GaAs (space group F-43m) doped with 8.1×10²⁰ cm⁻³ C occupying 3.7% of the As sublattice, periodic charge-neutral doping, pristine r2SCAN lattice constants, SOC not included | LAK on r2SCAN geometries (remark: not checked against measurements) | calculated host E<sub>g</sub> without dopants: 1.412 eV
rhombohedral InGaZnO<sub>4</sub> (R3m) with Ce substituting for 25% of the Ga (3.1×10²¹ dopants per cm³), Ga/Zn layer-ordered crystal, periodic neutral dopants, pristine r2SCAN cell, no SOC | HSE06 on r2SCAN geometries (remark: not checked against measurements) | calculated host E<sub>g</sub> without dopants: 2.996 eV | calculated eigenvalue gap between occupied and empty bands of the doped system on the k-mesh used: 0.166 eV
SiGe (F-43m) with N on 3.7% of the Ge sites (8.7×10²⁰ cm⁻³), ordered alloy, periodic array of neutral dopants, at the undoped r2SCAN lattice, site symmetry 3m, no spin-orbit coupling | r2SCAN (remark: not checked against measurements) | calculated host E<sub>g</sub> without dopants: 0.774 eV
4H-SiC (P63mc) with B on 1.56% of the C sites (7.6×10²⁰ cm⁻³), periodic array of neutral dopants, site beside 4 Si (quasi-cubic), at the undoped r2SCAN lattice, site symmetry 3m, no spin-orbit coupling | LAK on r2SCAN geometries (remark: not checked against measurements) | calculated host E<sub>g</sub> without dopants: 3.008 eV
heavily antimony-doped 3C-SiC (F-43m, doping concentration 1.8×10²¹ cm⁻³, 3.7% Si-site substitution), periodic charge-neutral doping, pristine r2SCAN lattice constants, SOC not included | TASK on r2SCAN geometries (remark: not checked against measurements) | calculated host E<sub>g</sub> without dopants: 1.990 eV
GaN (P63mc) at a doping level of 1.2×10²¹ cm⁻³ (2.78% substitution of N by Te), periodic charge-neutral doping, pristine r2SCAN lattice constants, SOC not included | TASK on r2SCAN geometries (remark: not checked against measurements) | calculated host E<sub>g</sub> without dopants: 2.987 eV
F-substituted SnO<sub>2</sub> (P42/mnm, O-site dopant fraction x = 3.12%, N_F = 1.7×10²¹ cm⁻³), periodic charge-neutral doping, pristine r2SCAN lattice constants, SOC not included | TASK on r2SCAN geometries (remark: not checked against measurements) | calculated host E<sub>g</sub> without dopants: 2.658 eV
SnO2 (P42/mnm) doped on the Sn site at an atomic ratio Pb/(Pb+Sn) of 6.25% (1.7×10²¹ cm⁻³), periodic array of neutral dopants, at the undoped r2SCAN lattice, no spin-orbit coupling | TASK on r2SCAN geometries (remark: not checked against measurements) | calculated host E<sub>g</sub> without dopants: 2.658 eV | calculated eigenvalue gap between occupied and empty bands of the doped system on the k-mesh used: 2.402 eV